First-principles data

DFT (PBEsol) run on orthorhombic Na2ZnSiS2Se2 (Fmm2, orthorhombic), +2.4% (010) biaxial strain finished: energy relative to the unstrained cell = 7.596 meV/atom, mean in-plane stress, positive in tension = 2.043 GPa
DFT (PBEsol) run on BaCaBi2O4I2 (Amm2), +1% biaxial strain in the (001) plane finished: energy relative to the unstrained cell = 1.540 meV/atom, mean in-plane stress, positive in tension = 1.076 GPa
DFT (r2SCAN) run on K4HClBr2 (P2/m), +0.75% biaxial strain in the (001) plane finished: energy relative to the unstrained cell = 0.275 meV/atom, mean in-plane stress, positive in tension = 0.182 GPa
DFT (r2SCAN) run on chalcopyrite silver aluminum sulfide, +1.2% (001) biaxial strain finished: energy relative to the unstrained cell = 1.139 meV/atom, mean in-plane stress, positive in tension = 0.723 GPa
DFT (r2SCAN) run on α-boron (R-3m, rhombohedral), [11-20] axis strained uniaxially by +0.75% finished: energy relative to the unstrained cell = 0.495 meV/atom, uniaxial stress, positive in tension = 3.068 GPa
DFT (PBEsol) run on tetragonal beryllium oxide (P4_2/mnm, tetragonal), -2% (110) biaxial strain finished: energy relative to the unstrained cell = 9.421 meV/atom, mean in-plane stress, positive in tension = -10.21 GPa
DFT (r2SCAN) run on monoclinic AgCNS, shear strain of +1.5% between the [010] and [100] directions (remark: doubtful: it relaxed to a cell whose proportions differ from the given one's by over 8%) finished: energy relative to the unstrained cell = 0.191 meV/atom, shear stress = 0.223 GPa
DFT-LDA run on rock-salt gallium nitride, [001] axis strained uniaxially by +1% finished: energy relative to the unstrained cell = 0.744 meV/atom, uniaxial stress, positive in tension = 2.575 GPa